[LDA] CsKMoOF5 (Imm2, #44) (remark: doubtful: it includes the strain energy of another functional's geometry): excess enthalpy over a mechanical mixture of I4mm Cs2MoOF5 and I4mm K2MoOF5 = 13.45 meV atom⁻¹